With transition-state theory on ωB97M-V//r2SCAN+rVV10, we obtain for the reaction O-H* + SiH3(nBu) → O-SiH2(nBu)* + H2 (SiH3(nBu) = butylsilane) on methylated amorphous SiO2 (a model of SiOCH), with 2.8 Si-CH3 and 1.4 OH per nm² (1.45 nm² cell, gas at 10 Pa) (remark: not checked against measurements; one patch of a glass that a learned potential made; the slab may have a lower form) a log10 k in s⁻¹ for the product desorption step at 250 °C of 12.8.
With transition-state theory on HSE06-D3(BJ)//r2SCAN+rVV10, we obtain for the reaction N-H* + MoCl5 → N-MoCl4* + HCl on amorphous Si3N4 with 4.3 NH2 and 4.3 NH per 100 Å² of surface (10 Pa gas pressure, 1.16 nm² cell) (remark: not checked against measurements; its edge-sharing tetrahedra may be unusually reactive; one patch of a glass that a learned potential made; the adsorbed by-product has given its proton to another atom; the slab has a lower form) a log10 k in s⁻¹ for the product desorption step at 250 °C of 12.6.
Calculations on the reaction WF5* + H2 → WHF4* + HF on amorphous Al2O3 with 7.2 OH nm⁻² after the reaction O-H* + WF6 → O-WF5* + HF (10 Pa gas pressure, 1.11 nm² cell) with transition-state theory on r2SCAN+rVV10 (remark: not checked against measurements; one patch of a glass that a learned potential made; the precursor's own reaction is doubtful; the slab has a lower form) yield a log10 k in s⁻¹ for the product desorption step at 250 °C of 8.0 and a decadic logarithm of the reaction probability per incident molecule at 250 °C of -18.5.
With transition-state theory on r2SCAN+rVV10, we obtain for the reaction O-H* + HfCp2Me2 → O-Hf(C5H5)2Me* + CH4 (HfCp2Me2 = bis(cyclopentadienyl)dimethylhafnium) at a full inhibitor layer of bis(dimethylamino)dimethylsilane (bound by SiMe2(NMe2)2 + H* → SiC4H12N* + C2H7N; 1.7 per nm²), less one molecule per cell, on amorphous HfO2 with 6.7 OH per nm² (1.19 nm² cell, gas at 10 Pa) (remark: not checked against measurements; one patch of a glass that a learned potential made; with estimated vibrations) a log10 k in s⁻¹ for the product desorption step at 250 °C of 11.6 and a decadic logarithm of the reaction probability per incident molecule at 250 °C of -6.4.